Calculated properties

compound  system  theory  remark  net growth per cycle of molybdenum at a deposition temperature of 200 °C [atoms/nm²]  net growth per cycle of silicon at a deposition temperature of 200 °C [atoms/nm²]
thermal ALD of MoSi2 on Si-terminated hexagonal MoSi2(10-11) from Mo(C6H6)2, then Si2Cl6, then H2  doses: 10 Pa for 2 s then 100 Pa for 10 s then 100 Pa for 10 s, with 5 s purges  a mean-field microkinetic model on optB88-vdW//rev-vdW-DF2 (worse than guessing on published processes)  this model missed its lab check; the model has no sink for the precursor's carbon, so any that stays limits growth; some by-products' volatility is assumed; no growth of MoSi2; that may be false, as this functional puts deposition too far uphill; not yet steady; the lack of growth may be false, as a ligand can't leave in the model  0.00  0.0063